## PbSnSe2 (R-3m), (11-20) surface, 17.3 Å film
r²SCAN results
nearest-neighbor distance averaged over all atoms: 2.815 Å
height difference between the highest and lowest nuclei in the film: 15.46 Å
closest atom–atom distance: 2.761 Å

## 4H-tin(IV) sulfide (P63mc), two-dimensional (2D) nanosheet, 3L
r2SCAN+D3(BJ) results
nearest-neighbor distance averaged over all atoms: 2.569 Å
vertical distance between the top and bottom atoms: 14.89 Å
average spacing between neighboring layers: 5.981 Å

## (11-20)-oriented rhombohedral SrPtZnGa surface (R3m), 6.5 Å thick
PBEsol results
nearest-neighbor distance averaged over all atoms: 2.632 Å
height difference between the highest and lowest nuclei in the film: 5.156 Å
closest atom–atom distance: 2.472 Å

## TaNbCN (P3m1), (11-20) surface, 6.0 Å film
r²SCAN results
nearest-neighbor distance averaged over all atoms: 2.077 Å
height difference between the highest and lowest nuclei in the film: 4.469 Å
closest atom–atom distance: 1.997 Å

## (100)-oriented D022-TiGa3 surface, 3.8 Å thick
PBE results
nearest-neighbor distance averaged over all atoms: 2.645 Å
height difference between the highest and lowest nuclei in the film: 2.142 Å
closest atom–atom distance: 2.615 Å

## monoclinic indium(II) selenide, two-dimensional (2D) nanosheet, 3L
PBE+D3(BJ) results
nearest-neighbor distance averaged over all atoms: 2.690 Å
vertical distance between the top and bottom atoms: 12.18 Å
average spacing between neighboring layers: 4.460 Å

## TlAlPAs (P3m1), (11-20) surface, 8.2 Å film
PBEsol results
nearest-neighbor distance averaged over all atoms: 2.443 Å
height difference between the highest and lowest nuclei in the film: 7.166 Å
closest atom–atom distance: 2.334 Å

## L12 Ni3Fe (Pm-3m), (111) surface, 4.0 Å film
LDA results
nearest-neighbor distance averaged over all atoms: 2.358 Å
height difference between the highest and lowest nuclei in the film: 1.935 Å
closest atom–atom distance: 2.358 Å

## cubic nickel diarsenide (NiAs2) (Fm-3m), (111) face, 16.7 Å thick
PBEsol results
nearest-neighbor distance averaged over all atoms: 2.485 Å
height difference between the highest and lowest nuclei in the film: 14.89 Å
closest atom–atom distance: 2.464 Å

## trigonal TiSSe (P3m1), two-dimensional (2D) nanosheet, 1L nanosheet
PBE+D3(BJ) results
nearest-neighbor distance averaged over all atoms: 2.454 Å
vertical distance between the top and bottom atoms: 2.992 Å
unit-cell parameter a: 3.426 Å

## monoclinic MoReS4 (C2/m), two-dimensional (2D) nanosheet, 1L nanosheet
r2SCAN+D3(BJ) results
nearest-neighbor distance averaged over all atoms: 2.384 Å
vertical distance between the top and bottom atoms: 3.233 Å
unit-cell parameter a: 3.140 Å
cell length b: 5.542 Å

## SnPtSeS3, sheet
LDA results
nearest-neighbor distance averaged over all atoms: 2.424 Å
vertical distance between the top and bottom atoms: 3.136 Å
unit-cell parameter a: 7.213 Å
cell length b: 12.46 Å
S–neighbour distance averaged over the 3 closest atoms: 2.455 Å
Se–neighbour distance averaged over the 3 closest atoms: 2.607 Å

## Mo3WP4Br4, sheet
PBE results
nearest-neighbor distance averaged over all atoms: 2.504 Å
vertical distance between the top and bottom atoms: 3.454 Å
unit-cell parameter a: 6.524 Å
Mo–neighbour distance averaged over the 6 closest atoms: 2.547 Å
W–neighbour distance averaged over the 6 closest atoms: 2.547 Å

## (110)-oriented orthorhombic InAl3 surface (Pmmm), 4.8 Å thick
PBE results
nearest-neighbor distance averaged over all atoms: 2.912 Å
height difference between the highest and lowest nuclei in the film: 2.810 Å
closest atom–atom distance: 2.845 Å

## (001)-oriented α-moly disilicide surface, 11.7 Å thick
LDA results
nearest-neighbor distance averaged over all atoms: 2.527 Å
height difference between the highest and lowest nuclei in the film: 10.14 Å
closest atom–atom distance: 2.480 Å

## Pd7Se2 (P21/c), (010) surface, 8.0 Å film
PBEsol results
nearest-neighbor distance averaged over all atoms: 2.439 Å
height difference between the highest and lowest nuclei in the film: 7.641 Å
closest atom–atom distance: 2.378 Å

## (11-20)-oriented rhombohedral TaSiC2 surface (R3m), 8.0 Å thick
PBEsol results
nearest-neighbor distance averaged over all atoms: 1.905 Å
height difference between the highest and lowest nuclei in the film: 6.543 Å
closest atom–atom distance: 1.812 Å

## trigonal ScGe2SbSe5 (P3m1), two-dimensional (2D) nanosheet, 2L
rev-vdW-DF2 results
nearest-neighbor distance averaged over all atoms: 2.760 Å
vertical distance between the top and bottom atoms: 29.22 Å
average spacing between neighboring layers: 16.09 Å

## (010)-oriented monoclinic HfSnO4 surface (P21/m), 5.2 Å thick
PBEsol results
nearest-neighbor distance averaged over all atoms: 2.019 Å
height difference between the highest and lowest nuclei in the film: 4.396 Å
closest atom–atom distance: 1.964 Å

## PtAuSn2 (P-3m1), (11-20) surface, 8.6 Å film
PBE results
nearest-neighbor distance averaged over all atoms: 2.729 Å
height difference between the highest and lowest nuclei in the film: 6.704 Å
closest atom–atom distance: 2.682 Å

## (010)-oriented orthorhombic ZrTiSi2 surface (Pmc21), 15.3 Å thick
LDA results
nearest-neighbor distance averaged over all atoms: 2.495 Å
height difference between the highest and lowest nuclei in the film: 14.28 Å
closest atom–atom distance: 2.358 Å

## CuSnO2 (P4mm), sheet, 3 layers
PBE+D3(BJ) results
nearest-neighbor distance averaged over all atoms: 2.025 Å
vertical distance between the top and bottom atoms: 10.21 Å
average spacing between neighboring layers: 4.331 Å

## (001)-oriented rock-salt lithium bromide surface (Fm-3m), 16.5 Å thick
r²SCAN results
nearest-neighbor distance averaged over all atoms: 2.676 Å
height difference between the highest and lowest nuclei in the film: 13.83 Å
closest atom–atom distance: 2.594 Å

## orthorhombic antimony tritelluride (Sb2Te3) (Pnma), two-dimensional (2D) nanosheet, 2L
PBE+D3(BJ) results
nearest-neighbor distance averaged over all atoms: 2.903 Å
vertical distance between the top and bottom atoms: 12.87 Å
average spacing between neighboring layers: 6.842 Å